Simulation summary

Formula, Symmetry, System, Functional, Remark, Result
C54 TiSi2, Fddd, Co on Ti's site, DFT-PBEsol, not checked against measurements, "algebraically smallest eigenvalue of P_ij, the elastic dipole tensor (positive if the crystal expands) -8.3 eV; second-largest principal component of the elastic dipole tensor (positive if the defect expands the lattice) -6.8 eV; largest eigenvalue of the defect force-dipole tensor (positive when the defect expands the lattice) -5.6 eV"
the Σ21 (4-21)[11-2] symmetric tilt grain boundary in diamond-cubic C, -, -, DFT-PBEsol, "from thin grains and few k-points, so it can be tenths of an eV off; the cell has a built-in field", highest occupied level vs. bulk VBM -0.21 eV; lowest unoccupied level relative to the bulk CBM -0.17 eV
Si vacancy near the pseudomorphic Si₀.₅Ge₀.₅/Si(001) interface, -, "3.4 Å into the Si from interface 1, at a site bonded to 4 Si, Fermi level at the VBM of Si0.5Ge0.5, against Si", DFT-HSE06, one site in one model; not checked against measurements, formation energy of the defect with charge q = +2 4.87 eV; formation energy of the defect with charge q = +1 4.46 eV; formation energy of the defect with charge q = 0 4.15 eV; formation energy of the defect with charge q = -2 4.71 eV
gas-phase abstraction Sc(MeCp)3 + H → Sc(cyclo[C(CH2)CHCHCHCH])(MeCp)2 + H2, -, -, PW6B95-D3(BJ)//ωB97X-D3(BJ), the same calculation in ωB97M-V missed its lab check on activation energies, "ΔH‡ (298 K, doublet path, vs. separated reactants) 6.3 kJ/mol"
amorphous In-Ga-Zn oxide (In:Ga:Zn = 5:1:6), -, "Zn atom (bonded to 4 O at 1.86 to 2.19 Å), defect-free, quenched sample 1", HSE06 on r²SCAN geometries, such values missed their lab check; a learned potential made the glass, ⁶⁷Zn NMR quadrupolar coupling parameter C_Q 37.3 MHz
non-crystalline Al₂O₃ carrying 7.2 OH per nm² of surface, -, "C atom (bonded to 3 H and C) of intact adsorbed EtCOOH, coverage 0.90 per nm²", HSE06 ΔSCF on r²SCAN+rVV10 geometries, "not checked against measurements; one small patch, and a learned potential made the glass; the surface is metastable, as it has a lower form", core-level C 1s binding-energy shift (relative to C bonded to 3 H and C in gaseous EtCOOH) -0.36 eV
cleavage of the Ge–H bond in the germanium cluster model GeH(GeH₃)₂–H by HF in aqueous solution, -, "6 further explicit waters, etchant at 1 mol/L, direct path with no adduct", LC-ωPBE-D3(BJ)/SMD//B3LYP-D4, this method missed its lab check, "relative Gibbs energy of the pre-reactive complex (25 °C, separated reactants as zero) 27.6 kJ/mol; ΔG‡ vs. separated reactants (Ge–F formation, Ge–H cleavage, H transfer, 25 °C) 141.2 kJ/mol; ΔG_PC relative to isolated reactants (T = 25 °C) 32.8 kJ/mol"
electron-impact ion-pair formation from gas-phase GeOI giving GeI⁺ and O⁻, -, -, PBE0-D3(BJ)//ωB97X-D3(BJ), not checked against measurements, minimum energy thermochemically required for the reaction at 0 K 9.95 eV
Ni(Me-amd) adsorbed on Al/Ni-terminated NiAl(110) precovered with 5.3 Al(CH3) per nm², -, "0.94 nm² cell, Me-amd: N,N'-dimethylacetamidinate", rev-vdW-DF2, an adsorbed state may be short-lived, intra-adsorbate C–C bond length 1.50 angstrom
a free-standing (112) film of 5 cation layers cut from tetragonal (P42/nmc) Hf0.5Zr0.5O2, -, "indexed on a 3.6 × 3.6 × 5.2 Å cell, Hf and Zr in alternate planes, bare", r²SCAN on r²SCAN+rVV10 geometries, "not checked against measurements; the film left that phase as it relaxed, and what it became depends on the search", "surface excess energy per unit area relative to the parent crystal, averaged over both sides 1.640 J/m²; total energy relative to the bulk m-phase (P21/c) 864.6 meV per cation; absolute value of the vacuum-level discontinuity across the film 0.00 eV"
"hydroxylated m-ZrO₂(1̄11), bridging OH coverage 4.5 nm⁻²", -, "reaction O-H* + MoCl5 → O-MoCl4* + HCl at a full inhibitor layer of (dimethylamino)trimethylsilane (bound by SiMe3(NMe2) + H* → SiC3H9* + C2H7N; 3.0 per nm²), less one molecule per cell,, 1.33 nm² cell", r²SCAN+rVV10, "not checked against measurements; from a constrained structure, not a true saddle", "apparent barrier (transition state vs. separated reactants) -1.59 eV; activation barrier relative to the adsorbed state 0.37 eV; TS energy on the inhibited surface relative to that on the uninhibited surface, each at its best site 0.50 eV"
gaseous SnF(NH2), -, name: amidofluorotin, binary-encounter-Bethe (BEB) theory on Hartree-Fock orbitals with an ωB97M-V threshold, not checked against measurements, total ionization cross section at an incident electron energy of 10 eV 0.0234 Å²; total ionization cross section at an incident electron energy of 12 eV 0.481 Å²; total ionization cross section at an incident electron energy of 15 eV 1.25 Å²; total ionization cross section at an incident electron energy of 20 eV 2.73 Å²; total ionization cross section at an incident electron energy of 30 eV 4.90 Å²; total ionization cross section at an incident electron energy of 50 eV 6.67 Å²
the gas-phase reaction SeH(NHtBu) → SeH + NHtBu, -, -, a collision-limit estimate on r²SCAN-D4//PBE0-D3(BJ), not checked against measurements, upper bound on log10(k∞/s⁻¹) at 200 °C -4.4; upper bound on log10(k∞/s⁻¹) at 300 °C -0.5; upper bound on log10(k∞/s⁻¹) at 400 °C 2.3
an isolated pair of neutral Ag and Ba atoms, -, "lowest electronic state found, positive if the Ba end is positive", scalar-relativistic r²SCAN, -, dipole moment μ at an interatomic distance of 2.4 Å 2.60 D; dipole moment μ at an interatomic distance of 2.6 Å 2.97 D
pristine W(110), -, "ordered monolayer of the carboxylic acid C13H26O2 (R-COOH → RCOO* + ½ H2, R = dodecyl), 4.72 molecules per nm², 1 per cell", BEEF-vdW on rev-vdW-DF2 geometries, not checked against measurements, monolayer formation energy per molecule from the uncoated substrate and the vapor (negative values favorable) -2.75 eV; substrate work function before coating 5.07 eV
a single Al adatom at an A step (with a square microfacet) of Ru(0001), -, -, DFT-PBEsol, -, relative energy of the lower-edge step site (terrace = 0) -1.212 eV
amorphous In-Ga-Zn-O (In:Ga:Zn = 1:1:2), -, "Zn atom (bonded to 4 O; 3.16 Å from the defect) at an O vacancy (charge +2; the missing O was bonded to 1 Ga and 2 Zn; nearest metals Zn at 1.9 Å, Zn at 2.1 Å, Ga at 2.6 Å, Ga at 3.1 Å and Zn at 3.2 Å)", LAK on r²SCAN geometries, such values missed their lab check; a learned potential made the glass, ⁶⁷Zn NMR quadrupolar coupling parameter C_Q -26.2 MHz
Σ77 (8-23)[11-2] symmetric tilt grain boundary in fcc Rh, -, -, RPBE, the same calculation in r2SCAN missed its lab check; a lower structure may exist; may depend on the cell's size, γ_GB 1.278 J/m²
hexagonal La₂O₃, P3̄m1, "La-site Zn (Zn_La), net spin 1 μB at charge -2 and 0 μB at charge -3", DFT-HSE06, one charge is never the lowest (negative U), "mass-weighted displacement ΔQ between charge states -2 and -3 5.09 amu^½ Å; max. atomic displacement, -2/-3 0.47 angstrom"
4H-SiC, P63mc, "vacancy of C next to a vacancy of C, 4H polytype, charge +2, on the C site with 4 Si at 1.89 Å and the C site with 4 Si at 1.88 to 1.90 Å, atom: Si with 2 C at 1.94 Å and 1 Si at 2.40 Å, 1.4 Å from the defect", PBEsol ΔSCF on r²SCAN geometries, such values missed their lab check; the frozen core may make Si's shifts 10 to 20% too large, Si 2p BE shift referenced to the same crystallographic site in the pristine host 0.35 eV; Si 2p core-level shift with respect to the site-averaged pristine bulk value 0.37 eV
normal spinel Al₂MgO₄, -, Al-site Cu (Cu_Al), r²SCAN with HSE06 band edges, this method missed its lab check, lower end of the stable charge-state range -2 e
trigonal Te, -, substitutional C dopant (C_Te), r²SCAN+rVV10 with HSE06 band edges, a further charge may be stable; a charge may not be stable; this method missed its lab check, lower end of the stable charge-state range -2 e
aqueous complexation reaction [Ga(H₂O)₆]³⁺ + NO₃⁻ = [Ga(NO₃)(H₂O)₅]²⁺ + H₂O, -, "ligand, in any protonation state: nitrate", ωB97M-V/SMD//B3LYP-D4 with no outer waters, this method missed its lab check; the method's mean absolute error on like measurements is 8.1 log units, log10 of the stability constant at 25 °C 2.7; ΔG°_rxn(25 °C) -15.5 kJ/mol
wurtzite ZnO, P63mc, "In on Zn's site, charge +1, no free-carrier scattering, 1e20 defects/cm³, averaged over directions", r²SCAN + T-matrix and Boltzmann transport, this method missed its lab check on dopants that give free carriers; the defect's scattering is probably a little low, κ_ph at room temperature for a 20 nm phonon-boundary scattering length 9.81 W/(m K); κ_ph at room temperature for a 100 nm phonon-boundary scattering length 18.0 W/(m K); κ_ph at room temperature for a 1000 nm phonon-boundary scattering length 27.6 W/(m K)
rearranged form of α-cristobalite SiO2(101) with NH2, -, "recoil ejection of O from the surface, kick along the outward normal to the O atom, which has 2 O-Si bonds to the surface and lies 2.29 Å below the highest atom, 1.63 nm² cell at 0 K, one trajectory after a recoil of 12.33 eV", r²SCAN molecular dynamics, -, atomic-sphere magnetic moment of the O at t = 56.78 fs 1.46 μB; atomic-sphere magnetic moment of the O at t = 70.28 fs 1.55 μB; atomic-sphere magnetic moment of the O at t = 83.78 fs 1.54 μB
"TiN(111), with a full layer of O in the places of the next N, and H on one O in three", -, "reaction O-H* + Ru(EtCp)(NC4H4) → O-Ru(EtCp)* + pyrrole (Ru(EtCp)(NC4H4) = (ethylcyclopentadienyl)(pyrrolyl)ruthenium), 0.93 nm² cell", optB88-vdW//r²SCAN+rVV10, not checked against measurements, E(separated products) − E(separated reactants) -0.30 eV
surface decomposition of CH₄* to CH₃* + H* on the Si termination of tetragonal-phase MoSi₂(112), -, -, harmonic transition-state theory on RPBE//rev-vdW-DF2, -, "200 °C forward rate constant, log10(k/s⁻¹) -5.2; 300 °C forward rate constant, log10(k/s⁻¹) -2.5; 400 °C forward rate constant, log10(k/s⁻¹) -0.7; 300 °C reverse rate constant per site at unit coverages, log10(k/s⁻¹) -6.0; log10 of the probability of reaction per surface impingement from the gas at 300 °C -15.7"
Ru substituting for Al at the Σ3 (111)[11̄0] symmetric tilt grain boundary in CsCl-type RuAl, -, 1.62 solute atoms per nm², DFT-r2SCAN, not checked against measurements, "segregation energy at the most favorable site relative to the corresponding bulk RuAl site, negative if segregating -0.34 eV"
N dangling bond (backed by two Si) with S in place of the N near the interface of SiO2 on Si3N4, -, 6.0 Å into the amorphous Si3N4 from interface 2, HISS, one site in one model; shallow levels aren't counted, stable charge state at the VBM of amorphous Si₃N₄ 2 e; stable charge q with the Fermi energy at the amorphous Si₃N₄ conduction-band edge 0.00 e
monoclinic HfO2, P21/c, "interstitial He, in the lowest form on its migration path", DFT-PBEsol, not checked against measurements, defect relaxation volume for q = 0 3.1 Å³
appearance of I⁺ from gaseous IrOI under electron impact (co-products: IrO + 2 e⁻), -, -, CCSD(T)//ωB97X-D3(BJ), "not checked against measurements; some of this molecule's thresholds have a large triples correction; includes a large, rough spin-orbit shift; a ground state's spin is unsure", minimum energy thermochemically required for the reaction at 0 K 13.24 eV
polar Pca2₁ ZrO₂ with cation-site La and anion-site Cl fractions of 3.12% and 1.56% respectively, -, "stress-free, one quasi-random Zr31LaO63Cl cell", r²SCAN+rVV10, -, average volume per cation 34.56 Å³; average polar anion displacement relative to the fluorite structure 0.294 angstrom